compound  symmetry  system  method  electronic density of states near the Fermi level (within about 0.4 eV) [states/eV per atom]
AuTi4Zn  P4/mmm  W substitutional on Ti (next to 8 Ti and 4 Zn), 1 of 16 replaced  PBEsol  0.844